First-principles data

At the WC level, CsClF2 (space group R-3m) shows a CBM effective mass of 1.62 m0.
At the DFT-r2SCAN level, In2GaN3 (space group P3m1) shows a CBM effective mass of 0.05 m0.
At the rSCAN level, PbGeSi4N8 (space group I-4) shows a CBM effective mass of 0.45 m0.
According to DFT-HSE06, NaTaF6 (sodium hexafluorotantalate) (space group P42/mcm, no. 132) (+4.5% shear, axes [001] and [110]) (remark: doubtful) has a CBM effective mass of 6.55 m0.
At the rev-vdW-DF2 level, SbN9 (space group R-3, no. 148) shows a CBM effective mass of 2.50 m0.
At the DFT-r2SCAN level, In4Al2P5As (space group P3m1, no. 156) ((0001) in-plane biaxial strain of +1.6%, no out-of-plane cell relaxation) shows a CBM effective mass of 0.10 m0.
At the DFT-PBEsol level, the titanium tin oxide TiSn3O8 (space group Immm, no. 71) (remark: doubtful) shows a CBM effective mass of 0.36 m0.
At the DFT-PBEsol level, Mg2CdS2Te (space group Cmc21, no. 36) shows a CBM effective mass of 0.19 m0.
At the rVV10 level, C4H4O2 (space group P21, no. 4) (1 GPa) shows a CBM effective mass of 1.72 m0.
At the DFT-PBEsol level, PtN2 (platinum dinitride) (space group Pa-3, no. 205) (-0.5% (111) biaxial strain) shows a CBM effective mass of 0.71 m0.
At the DFT (LDA) level, the cesium lead zinc sulfide Cs2PbZn2S4 (space group C2/m, no. 12) ((001) in-plane biaxial strain of +1.6%, no out-of-plane cell relaxation) shows a CBM effective mass of 0.50 m0.
Measurements on CaO (phase not stated) find an electron mass of 0.5 m_e (700 K, Hall mobility). At the rVV10 level, rock-salt calcia shows a CBM effective mass of 0.57 m0.
At the rev-vdW-DF2 level, Pb5GeO8 (space group P-1, no. 2) (remark: doubtful) shows a CBM effective mass of 1.48 m0.
According to rev-vdW-DF2, ZnSnSSe (space group P63mc, no. 186) (-0.5% (0001) biaxial strain) has a CBM effective mass of 0.43 m0.
At the DFT-PBEsol level, the indium gallium phosphide In2Ga3P5 (space group Cm, no. 8) (uniaxial [010] strain of -1.2%) shows a CBM effective mass of 0.09 m0.
At the DFT-r2SCAN level, VS2H (space group R3m, no. 160) shows a CBM effective mass of 0.96 m0.
At the PBEsol+D3(BJ) level, the zinc gallium fluoride ZnGaF5 (space group Immm, no. 71) (uniaxial [100] strain of +1.5%) shows a CBM effective mass of 0.42 m0.
According to GFN1-xTB (tight binding), B5SbAs4 (space group R3m, no. 160) has a CBM effective mass of 0.33 m0.
According to SCAN, the tin titanium oxide SnTiO4 (space group Cc, no. 9) has a CBM effective mass of 3.95 m0.
According to DFT-r2SCAN, KGaSe2 (space group I-42d) has a CBM effective mass of 0.32 m0.
According to DFT-PBEsol, the zirconium titanium oxide ZrTi3O8 (space group Pm, no. 6) has a CBM effective mass of 3.46 m0.
At the DFT-r2SCAN level, InAlP2 (space group P3m1) shows a CBM effective mass of 0.36 m0.
According to rVV10, ferroelectric thiourea (thiocarbamide) has a CBM effective mass of 2.22 m0.
According to DFT-r2SCAN, MgCN2 (magnesium carbodiimide) (space group R-3m, no. 166) has a CBM effective mass of 0.94 m0.